Within r2SCAN, RhMn3 (111) (Pm-3m, No. 221) (6.2 Å film) is found to have a density of states within about 0.2 eV of the Fermi level of 1.079 states/eV per atom, a spin polarisation near the Fermi level of -9.33 % and a largest spin moment on one atom of 3.514 μB.

Within optB88-vdW, InAu2Ca (10-10) (P63/mmc, No. 194) (12.2 Å film) is found to have a density of states within about 0.2 eV of the Fermi level of 0.508 states/eV per atom.

RhIrLaSb2 (100) (P4/nmm, No. 129) (9.1 Å film) was studied in r²SCAN+SOC, where its density of states within about 0.2 eV of the Fermi level equals 0.582 states/eV per atom.

Within r2SCAN, SrPdSb (P-6m2) is found to have a density of states within about 0.2 eV of the Fermi level of 0.504 states/eV per atom and a mean Fermi velocity of 6.092 10⁵ m/s.

WV (111) (Fd-3m, No. 227) (14.1 Å film) was studied in MGGAC, where its density of states within about 0.2 eV of the Fermi level equals 0.889 states/eV per atom.

Within optB88-vdW, a (001)-oriented film of Al4NiSc2Si2 (about 9 Å thick (on the ordered crystal's own axes), with Lu for the outermost Sc) is found to have a density of states within about 0.2 eV of the Fermi level of 0.563 states/eV per atom.

Within r2SCAN, SnCdEu (P63mc, No. 186) (remark: doubtful) is found to have a density of states within about 0.2 eV of the Fermi level of 0.936 states/eV per atom.

Ir3Nb (Pm-3m, No. 221) was studied in SCAN+rVV10, where its density of states within about 0.2 eV of the Fermi level equals 0.337 states/eV per atom and its mean Fermi velocity equals 6.513 10⁵ m/s.

IrTa4 (101) (I4/m, No. 87) (9.0 Å film) was studied in HLE17, where its density of states within about 0.2 eV of the Fermi level equals 0.912 states/eV per atom.

CaCs4F5 (001) (I4/m, No. 87) (9.0 Å film) was studied in LDA, where its density of states within about 0.2 eV of the Fermi level equals 0.224 states/eV per atom.

Ru2Ta (001) (I41/amd, No. 141) (18.0 Å film) was studied in r²SCAN+SOC, where its density of states within about 0.2 eV of the Fermi level equals 0.892 states/eV per atom.

Within r²SCAN+SOC, ZnHfMg (100) (P4/nmm, No. 129) (8.0 Å film) is found to have a density of states within about 0.2 eV of the Fermi level of 0.601 states/eV per atom.